Computed values

When a surface Co atom (bonded to 9 Co, and to Al of the adsorbate; level with the adsorbate-free surface's top heavy atom; one of 3 alike) beside reacted AlMeCl2 (split into CH3Al (on Co) and 2 × Cl (on Co)) on clean Co(0001) surface (surface concentration Γ = 1.19 nm⁻²) is calculated with RPBE ΔSCF on r²SCAN+rVV10 geometries (remark: its lab check passed, but had no case like this; its calibration, in a metal, may not carry over; other products may be lower; about the mean of a spin-split line), the BE(Co 2p3/2) relative to the Fermi edge with single-line experimental calibration is 778.19 eV.